Simulation summary

vdW-DF-cx predicts that the (010) surface of VMo4 (Fmmm) (8.9 Å film) has a density of states within about 0.2 eV of the Fermi level of 0.945 states/eV per atom. DFT (PBEsol) gives Au3Ti (I4/mmm, #139) a density of states within about 0.2 eV of the Fermi level of 0.771 states/eV per atom, a mean Fermi velocity of 3.480 10⁵ m/s, a spin polarisation near the Fermi level of 7.40 % and a largest spin moment on one atom of 0.225 μB. DFT (PBEsol) predicts that the (0001) hcp Ru surface (12.9 Å film) has a density of states within about 0.2 eV of the Fermi level of 1.024 states/eV per atom. r²SCAN+SOC predicts that β-Sn-type InSb has a density of states within about 0.2 eV of the Fermi level of 0.387 states/eV per atom and a mean Fermi velocity of 12.64 10⁵ m/s. DFT (PBEsol) gives a (0001) film of Fe3Ni2 (about 8 Å thick ({111} on the underlying cubic axes), with Ru for the outermost Fe) a density of states within about 0.2 eV of the Fermi level of 1.107 states/eV per atom, a spin polarisation near the Fermi level of -50.41 % and a largest spin moment on one atom of 2.832 μB. DFT (PBEsol) gives BaSrCa8 (P4/m) a density of states within about 0.2 eV of the Fermi level of 1.273 states/eV per atom. DFT (PBEsol) predicts that the (001) ZnCu2 surface (Cmcm, #63) (9.2 Å film) (remark: doubtful) has a density of states within about 0.2 eV of the Fermi level of 0.292 states/eV per atom. vdW-DF-C09 predicts that rock-salt TaC (Fm-3m) has a density of states within about 0.2 eV of the Fermi level of 0.310 states/eV per atom and a mean Fermi velocity of 9.669 10⁵ m/s. DFT (PBE) gives the (100) SnCa surface (Cmcm, #63) (7.2 Å film) (remark: doubtful) a density of states within about 0.2 eV of the Fermi level of 0.448 states/eV per atom. DFT-LDA gives the (010) WVTiN3 surface (Amm2, #38) (8.5 Å film) a density of states within about 0.2 eV of the Fermi level of 0.543 states/eV per atom. DFT (r2SCAN) gives the (10-10) hcp Al surface (P63/mmc, #194) (9.8 Å film) (remark: doubtful) a density of states within about 0.2 eV of the Fermi level of 0.465 states/eV per atom. DFT (PBE) predicts that the (100) MnP-type PdSi surface (5.6 Å film) has a density of states within about 0.2 eV of the Fermi level of 0.492 states/eV per atom. PBE+D3(BJ) gives a two-dimensional structure of VSSe (P63mc, #186) (2 layers) a density of states within about 0.2 eV of the Fermi level of 0.819 states/eV per atom. DFT-LDA predicts that AlCu4 (R-3m, #166) has a density of states within about 0.2 eV of the Fermi level of 0.294 states/eV per atom. PW91 predicts that the (11-20) surface of TiAs (P63/mmc) (9.1 Å film) has a density of states within about 0.2 eV of the Fermi level of 0.799 states/eV per atom. DFT-LDA predicts that a sheet of Ti3SnS8 (P-3m1) (1 layer) (remark: doubtful) has a density of states within about 0.2 eV of the Fermi level of 0.100 states/eV per atom.